DFT results

## monolayer Ga₂S₃ in the α-In₂Se₃ structure, uniform polarization reversal at fixed lattice, at the transition state
r²SCAN+rVV10 results
remark: not checked against measurements
d_min(Ga–S) for Ga with CN = 5: 2.20 Å
maximum Ga-S distance for Ga with 5 neighbors: 3.39 Å
d_min(Ga–S) for Ga with CN = 6: 2.23 Å
maximum Ga-S distance for Ga with 6 neighbors: 3.40 Å